DFT results

Formula, Symmetry, System, Method, Result
alpha-quartz SiO2, P3221, "interstitial F, charge 0, spin 1/2, about C1 symmetry, nucleus: O with 2 Si at 1.60 to 1.62 Å, 2.57 Å from the atom with the most spin", DFT-HSE06, isotropic hyperfine parameter a for ¹⁷O -11.7 MHz; electron–nuclear dipolar coupling constant T for ¹⁷O (A∥ = A_iso + 2T) -6.21 MHz; ¹⁷O quadrupole coupling constant -5.34 MHz; EFG asymmetry parameter η 0.14; ∫(ρ↑ − ρ↓) dV over the atom's Voronoi cell 0.032 electrons; integrated s spin density inside the atomic PAW sphere 0.002 electrons
monoclinic hafnia, -, "Fe_i center, charge -1, spin 1/2, about C1 symmetry, nucleus: O with 4 Hf at 2.18 to 2.26 Å and 1 Fe at 2.20 Å, 2.2 Å from the atom with the most spin", DD-PBE0 on HSE06 geometries, isotropic hyperfine parameter a for ¹⁷O -40.0 MHz; electron–nuclear dipolar coupling constant T for ¹⁷O (A∥ = A_iso + 2T) -5.79 MHz; ¹⁷O quadrupole coupling constant -1.14 MHz; ∫(ρ↑ − ρ↓) dV over the atom's Voronoi cell 0.025 electrons